Computed values

SnSb2Te4, neutral Sn vacancy in a sheet, 28-atom cell by PBE -> vacuum work function 5.04 eV
Si, (001) facet, 9.5 Å film, hydrogen-capped by PBE -> electron affinity (EA) 3.79 eV
monoclinic Ga4 Ru3 in C2/m, monoclinic, (001) facet, 4.8 Å film by PBE -> near-Fermi-level density of states (DOS, window half-width ≈ 0.2 eV) 1.194 states/eV per atom
Hg2SSe in P3m1, (11-20) surface, 10.6 Å film by r2SCAN -> ⟨dNN⟩ 2.555 Å, extent of the slab's atomic coordinates along the surface normal 9.215 Å, minimum nearest-neighbour distance 2.451 Å
C16 Zr2Ni in I4/mcm, tetragonal, (101) facet, 8.2 Å film by PET-OMAD-S (machine-learned potential) -> surface energy per unit area 1.81 J m⁻²
rhombohedral Al2 In1 O6 Y1 in R3, rhombohedral by MACE-MPA-0 (machine-learned potential) -> cell volume per atom 11.3 Å3/atom
orthorhombic Ge1 Si3 Sn2 in Imm2, orthorhombic, (100) facet, 6.2 Å film, hydrogen-capped by PBEsol -> slab thickness between the outermost non-H nuclei 4.230 Å, minimum pair distance r_min (H atoms omitted) 2.338 Å
MgSn2Br6 in P-31m, (10-10) surface, 18.2 Å film by HSE06@PBE -> calculated E_gap 2.64 eV
rhombohedral Ga1 O6 Sc3 in R3, rhombohedral by MACE-MPA-0 (machine-learned potential) -> cell volume per atom 11.5 Å3/atom
orthorhombic Mg1 O2 Zn1 in Pmn21, orthorhombic, under +1% of biaxial strain in the (001) plane ({100} on the underlying tetragonal axes) by WC -> calculated largest spacing between adjacent energy levels near the Fermi level 1.723 eV, calculated occupied-unoccupied gap 1.723 eV; vs observed: Mg0.5Zn0.5O (alloy): band gap 4.5 eV (film)
C54 TiSi2, (001) facet, 6.4 Å film by PW91 -> near-Fermi-level density of states (DOS, window half-width ≈ 0.2 eV) 0.882 states/eV per atom
monoclinic Hf4 Se5 Te3 in Cm, monoclinic, P_Se (site 3 of 5), 20% P by PBE+D3(BJ) -> unit-cell edge length a 25.21 Å, length of lattice vector b 3.737 Å, cell parameter along the c axis 6.509 Å, ⟨dNN⟩ (dopant site, 3-fold coordination) 2.566 Å, ΔV/V (per-atom volumes) -3.761 %